DFT results

Task: estimate the hybrid DFT (HSE06) result for P on O's site in cubic Sc2O3 (Ia-3) (remark: an unsure finite-size correction; the host's gap may be too narrow; not checked against measurements).
Answer: (7+/5+) charge transition level above the VBM 1.37 eV and (7+/5+) charge transition level below the CBM 4.34 eV

Q: What does RPBE give for a lone Pd adatom on W(110) with 0.5 ML of O preadsorbed at threefold hollows in a (2×1) pattern (unreacted with the surface) (remark: the same calculation in r2SCAN+rVV10 missed its lab check)?
A: The adsorption energy relative to the isolated gas-phase atom (positive = exothermic) is 3.07 eV.

Q: What does r2SCAN on r2SCAN+rVV10 geometries give for the reaction Si-O + CH3OH → Si-OCH3 + H-O of one molecule with one Si-O bond in Si27C18O45H54 model of porous organosilicate glass (SiCOH) with two methyls for every three silicon atoms (one bond chosen as representative, 1.61 Å long, coordination 4 O at the attacked Si and 2 Si at the leaving O, angle at that O 143°) (remark: barely checked against measurements; the glass is a bond-switching model; probably about 0.2 eV too low, to judge by coupled cluster on molecules; the highest of 2 saddles)?
A: The reaction barrier measured from the free molecule and the empty glass is 1.55 eV and the activation energy relative to the molecule's lowest-energy state next to the bond is 1.83 eV.

Task: estimate the r2SCAN on r2SCAN+rVV10 geometries result for one N2 molecule in GeSe (amorphous) (at one cell's bottleneck, in a ring of 8 Ge and 5 Se atoms, centred 2.01 Å from the nearest atom of the undisturbed glass, closest contact N to Se 2.78 Å) (remark: not checked against measurements; a learned potential made the glass; the barrier is only a lower bound for its path; a lower path may be missing; the top is approximate, as no saddle converged).
Answer: permeation barrier (highest point on the lowest-barrier path through the glass, relative to the free gas) 1.73 eV and migration energy Em (deepest site to the peak of the lowest-barrier path across the glass) 1.69 eV

Q: What does one-shot HSE06 on r2SCAN+rVV10 orbitals and geometries give for a self-standing CeO2(100) film of 4 cationic layers derived from the bulk Fm-3m fluorite structure (clean surface) (remark: not checked against measurements; one-shot gaps come out too wide in this compound; the k-mesh can miss a band edge)?
A: The bulk-referenced electron affinity (average of the two surfaces) is 3.63 eV.

Q: What does PBEsol ΔSCF on r2SCAN geometries give for a Ga–Mg defect pair (GaAl–MgAl) in sapphire (aluminum oxide) (charge -1, atom: O with 2 Al at 1.80 to 1.88 Å, 1 Mg at 1.95 Å and 1 Ga at 2.00 Å, 1.9 Å from the defect) (remark: such values missed their lab check)?
A: The O 1s core-level binding energy shift from the defect-free crystal is -0.97 eV.

Q: What does r2SCAN+rVV10 give for the reaction Si-CH3 + CH3OH → Si-OCH3 + CH4 of one molecule with one Si-CH3 bond in organosilicate glass (SiCOH) with one methyl group to each Si (modelled as Si22C22O33H66) (at one 1.86 Å bond picked as typical, with the attacked Si bonded to 2 O and 2 C, and the leaving C to 3 H and 1 Si at angles of 110°, 111° and 112° to the bond) (remark: barely checked against measurements; the glass is a bond-switching model; probably about 0.2 eV too low, to judge by coupled cluster on molecules)?
A: The reaction barrier measured from the free molecule and the empty glass is 1.92 eV and the activation energy relative to the molecule's lowest-energy state next to the bond is 2.22 eV.

Q: What does DFT (r2SCAN) give for Ba substituting for Hf (BaHf) in ordered Hf0.5Zr0.5O2 (P-1, triclinic) (alloy with ordered site occupancies)?
A: The number of unpaired electrons in the 0 charge state is 0.0, the number of unpaired electrons in the -1 charge state is 1 and the number of unpaired electrons in the -2 charge state is 0.0.

Q: What does r2SCAN+rVV10 give for an antiparallel bilayer of GaSe-type InS on SnSe2 in AbC CbbC stacking (registry given bottom first, anions in caps, strained to a shared lattice constant a) (remark: not checked against measurements)?
A: The energy relative to AbC AccA stacking is 78.79 meV per unit cell, the van der Waals gap (distance between facing atomic planes) is 3.811 Å and the electrostatic potential of the top vacuum region relative to the bottom one is 13.9 mV.

Q: What does DFT (r2SCAN) give for an In atom (bonded to 4 O; to 5 O without the defect; 2.30 Å from the defect) at an O vacancy (charge +2; the missing O was bonded to 2 In and 1 Zn; nearest metals In at 2.2 Å, In at 2.3 Å, Zn at 2.5 Å, Zn at 2.9 Å and Ga at 3.5 Å) in In-Ga-Zn oxide (amorphous, 2:1:2 metal atomic ratio) (remark: not checked against measurements; a learned potential made the glass; without the cell's charged background, about 0.2 eV higher per unit of positive charge; with the core hole its sign may differ)?
A: The initial-state In 1s core-level shift (CLS) from the mean In binding energy in the defect-free film is 0.33 eV and the initial-state contribution to the In 1s binding energy shift, referenced to the same atom with no defect present is 1.06 eV.

Task: estimate the hybrid DFT (HSE06) result for a Hf–Li defect pair (HfGa–LiGa) in monoclinic gallium(III) oxide (charge +1, spin 1, on the Ga site with 4 O at a mean 1.84 Å and the Ga site with 6 O at a mean 2.00 Å, about C1 symmetry, nucleus: Ga with 4 O at 1.82 to 1.89 Å, 3.55 Å from the atom with the most spin) (remark: the isotropic part lacks core polarization).
Answer: ⁶⁹Ga principal hyperfine coupling constant (smallest in magnitude) -39.2 MHz, intermediate-magnitude principal value of the ⁶⁹Ga hyperfine tensor -40.8 MHz and ⁶⁹Ga principal hyperfine coupling constant (largest in magnitude) -41.7 MHz

Q: What does RPBE on r2SCAN geometries give for an V atom inserted into amorphous W4N (relaxed from the largest voids, site-averaged) (remark: the same calculation in r2SCAN missed its lab check; a learned potential made the glass; some hops end in hardly any well; single hops understate the barrier to diffusion)?
A: The smallest single-jump activation barrier is 1.50 eV and the E_sol at the TS of the minimum-barrier hop (vs. bulk V) is 1.61 eV.

Task: estimate the DFT (r2SCAN) result for an O atom (neighbours In at 2.05 Å (which has 4 O), In at 2.10 Å (5 O), In at 2.14 Å (3 O); 2.82 Å from the defect) at an O vacancy holding one H (charge 0; as H on metal; the missing O was bonded to 2 In and 1 Ga; nearest metals Ga at 1.8 Å, In at 2.3 Å, Zn at 2.9 Å, In at 3.0 Å and Ga at 3.1 Å) in a-InGaZnO4 at a low density of 4.75 g/cm³ (remark: a learned potential made the glass; this form is never the stable one in HSE06).
Answer: s-channel spin population in the atom's projector augmented-wave sphere 0.012 electrons and spin-up minus spin-down p occupancy of the atom's PAW sphere 0.068 electrons

Q: What does HSE06 on r2SCAN+rVV10 geometries give for zinc blende BeO doped with 16.7% Zn on the cation sites (zero pressure, one Be40Zn8O48 SQS) (remark: not checked against measurements)?
A: The valence band offset relative to the wurtzite phase (anion-aligned) is -0.07 eV and the CBM offset from the wurtzite phase with alignment at the anions is -0.31 eV.

Task: estimate the RPBE//r2SCAN+rVV10 result for the reaction La* + 3 Cl* + 3 CH3OH(g) → La vacancy + La(OCH3)3(g) + 3 HCl(g) at a top La atom (originally bonded to 8 Cl) on (10-10) LaCl3 (1.96 nm² slab cell) (remark: r2SCAN+rVV10 missed its lab check on which materials etch).
Answer: overall reaction energy, normalized per atom removed 3.93 eV

Task: estimate the DFT (r2SCAN) result for a Zn atom (bonded to 5 O; 3.92 Å from the defect) at an O vacancy (charge 0; the missing O was bonded to 1 In, 2 Ga and 1 Zn; nearest metals Ga at 1.8 Å, In at 1.8 Å, Zn at 2.5 Å, Ga at 2.5 Å and Ga at 3.5 Å) in In-Ga-Zn oxide (amorphous, 3:2:1 metal atomic ratio) (remark: such values missed their lab check; a learned potential made the glass).
Answer: ⁶⁷Zn NMR quadrupolar coupling parameter C_Q 11.0 MHz and η (EFG) 0.82

Task: estimate the LAK on r2SCAN geometries result for an O atom (bonded to 2 In and 2 Zn; 3.07 Å from the defect) at an O vacancy holding one H (charge +1; as H on metal; the missing O was bonded to 3 In and 1 Zn; nearest metals Zn at 1.9 Å, In at 2.1 Å, In at 2.2 Å, In at 2.8 Å and Zn at 3.0 Å) in amorphous In-Ga-Zn oxide (In:Ga:Zn = 5:1:3) (remark: such values missed their lab check; a learned potential made the glass).
Answer: ¹⁷O NMR quadrupolar coupling parameter C_Q 1.74 MHz

Task: estimate the DD-PBE0 on HSE06 geometries result for Hg substituting for Si (HgSi) in zinc blende Si0.5Ge0.5 (an ordered alloy, charge +1, spin 3/2, about Td symmetry, nucleus: Ge with 3 Si at 2.38 Å and 1 Hg at 2.59 Å, 2.59 Å from the atom with the most spin, mean of 4 alike) (remark: the ground state is unsure; probably depends on the cell's size; sensitive to the k-mesh).
Answer: atomic spin population (Voronoi partitioning) 0.207 electrons

Q: What does optB88-vdW//rev-vdW-DF2 give for the reaction Ir(CH2CHCHCH2)(Cp)* → Ir(cyclo[CCHCHCHCH])(CH2CHCHCH2)* + H* on Ir(111) precovered with 1.9 (Cp) per nm² (slab cell with a surface area of 1.61 nm²) (remark: the same calculation in rev-vdW-DF2 missed its lab check on clean surfaces' barriers; the layer has a lower arrangement that the search missed; any barrier to entering the layer is left out)?
A: The ETS relative to the gas-phase reactant is -0.64 eV.

Q: What does HISS give for a Ga–vacancy defect pair (GaIn–VIn) in bixbyite indium(III) oxide (Ia-3, cubic) (In sites with 6 O ligands, mean bond length 2.19 Å, and 6 O ligands, mean bond length 2.19 Å, net spin moment 3 μB when the charge is +2 and 2 μB when it is +1) (remark: the same atoms are lower as another defect; the host also self-traps holes; such barriers missed their lab check, and real ones can be far lower)?
A: The classical thermal barrier for hole capture from the 1D configuration-coordinate model, starting charge state +1 is 0.00 eV and the non-radiative hole-capture barrier by Marcus theory, starting from charge state +1 is 0.00 eV.

Q: What does LAK on r2SCAN geometries give for an O atom (bonded to 4 Ga; 2.93 Å from the defect) at an O vacancy (charge 0; the missing O was bonded to 3 Ga; nearest metals Ga at 1.2 Å, Ga at 1.7 Å, Ga at 2.6 Å, Ga at 3.1 Å and Ga at 3.1 Å) in a-GaZnO (Ga:Zn = 5:1) (remark: such values missed their lab check; a learned potential made the glass; includes a lasting rearrangement of the glass)?
A: The ¹⁷O NMR quadrupolar coupling parameter C_Q is 2.37 MHz.

Task: estimate the r2SCAN on HSE06 geometries result for Al on Si's site next to F on O's site in ZrSiO4 (I41/amd) (charge -1, spin 1/2, about Cs symmetry, nucleus: Si with 4 O at 1.61 to 1.63 Å, 3.67 Å from the atom with the most spin, mean of 2 alike).
Answer: atomic spin population (Voronoi partitioning) 0.006 electrons

Task: estimate the DFT (r2SCAN) result for Zn-vacancy-assisted migration of Zn-site Sn in zinc blende ZnS (path: the lowest for long-range travel, charge 0) (remark: a rival form or path lies close; not checked against measurements).
Answer: activation volume for migration (positive when the barrier increases with pressure) 4.3 Å³, strain derivative of the migration barrier for biaxial strain in the (001) plane (tensile positive), minimum over orientations -45 meV/%, rate of change of the diffusion barrier with equibiaxial tensile strain in the (001) plane, highest value over orientations 38 meV/%, lower limit over orientations of the slope of hopping barrier versus tensile strain, uniaxial loading along [110] -25 meV/% and max. dE_m/dε over orientations (uniaxial stress ∥ [110], tensile ε > 0) 41 meV/%

Task: estimate the hybrid DFT (HSE06) result for a C–Sc defect pair (CO–ScHf) in monoclinic hafnia (P21/c, monoclinic) (energetically preferred configuration in each charge state) (remark: not checked against measurements).
Answer: charge-state +2 relaxation volume, Fermi level pinned to the valence band edge -1.8 Å³ and defect relaxation volume in charge state +2 at EF = E_CBM -1.7 Å³

Task: estimate the hybrid DFT (HSE06) result for vanadium (V, which isn't a vacancy) on Al's site in α-AlF3 (R-3c) (remark: a further charge may be stable; this method missed its lab check).
Answer: lowest stable defect charge state -1 e

Q: What does ωB97M-V/SMD//B3LYP-D4 give for the first intermediate in the aqueous cleavage of the Zr-O bond of Zr(OH)3-OZr(OH)3 (a cluster model of ZrO2) by HO2⁻ (keeping its O-O bond) (3 further explicit waters, etchant at 1 mol/L, a path on which the metal first binds the new group; at this point: with the bond whole and a new group other than water on the metal)?
A: The WBI(Zr–O_leaving) is 0.44.

Task: estimate the TASK on r2SCAN+rVV10 geometries result for an orthorhombic (Pca2_1) ZrO2(111) ferroelectric capacitor with Ru(0001) electrodes at zero bias (6 cation planes thick, hcp Ru strained to fit the film, abrupt single-domain model, polarization counted from cubic fluorite, with 1/2 O removed and 1/2 F added for each outermost cation at its top interface) (remark: not checked against measurements).
Answer: change in mean electron barrier of both interfaces on polarization reversal (Pup − P_down) 0.03 eV

Task: estimate the DFT (r2SCAN) result for an O atom (bonded to 2 Ga and 1 Zn; 2.88 Å from the defect) at an O vacancy holding two H (charge 0; as two H on metals; the missing O was bonded to 2 Ga and 1 Zn; nearest metals Ga at 1.7 Å, Ga at 1.9 Å, Zn at 2.0 Å, Zn at 3.0 Å and Ga at 3.1 Å) in a-GaZnO (Ga:Zn = 2:1) (remark: such values missed their lab check; a learned potential made the glass).
Answer: ¹⁷O NMR quadrupolar coupling parameter C_Q 6.15 MHz and η (EFG) 0.10

Q: What does DFT (r2SCAN) give for P substituted for Si at the coincidence heterointerface between (110)-oriented tetragonal MoSi2 and (0001)-oriented β-Si3N4 (0.53 nm² of interface per solute atom, surface cell ratio 3:1, relative rotation 29.9°, residual Si3N4 strain 3.1% / 2.8%) (remark: not checked against measurements; an idealized interface, with no sites tried inside the Si3N4; the fracture surfaces are metastable)?
A: The free-surface segregation energy from a substitutional site in bulk MoSi2 (negative if bound), solute on the MoSi2 fracture surface is -0.44 eV.

Q: What does HSE06 on r2SCAN+rVV10 geometries give for antipolar orthorhombic (Pbca) Hf0.5Zr0.5O2 with Y on 12.5% of the cation sites and compensating vacancies on 3.12% of the O sites (clamped to the polar phase's (111) plane at 0% biaxial strain, in its own lowest orientation, one quasi-random Hf14Zr14Y4O62 cell) (remark: not checked against measurements)?
A: The calculated electronic band gap (counting any defect levels) is 5.33 eV.

Q: What does DFT (r2SCAN) give for an additional Pb atom in organosilicate glass (SiCOH) with a 25% fraction of CH2 bridging groups (q = +1, EF = Eg/2 above the VBM, average of the lowest-energy sites of all cells) (remark: not checked against measurements; the glass is a bond-switching model)?
A: The E_sol vs. bulk Pb is 2.24 eV and the solution energy (atomic Pb reference) is -0.57 eV.

Task: estimate the r2SCAN ΔSCF on r2SCAN+rVV10 geometries result for a surface Zr atom (bonded to 6 O, and to F of the adsorbate; 1.5 Å below the adsorbate-free surface's top heavy atom) beside intact adsorbed ClF3 on hydroxylated monoclinic ZrO2(-111) surface (4.5 bridging OH/nm²) (adsorption density 0.75 nm⁻²) (remark: its lab check passed, but had no case like this; its calibration, in a metal, may not carry over; at best metastable, as a reacted form is lower; less sure for a transition metal in a compound).
Answer: binding energy Eb of the zirconium 3d5/2 level with respect to the vacuum level of the surface without adsorbates (calibrated to one measured line) 186.05 eV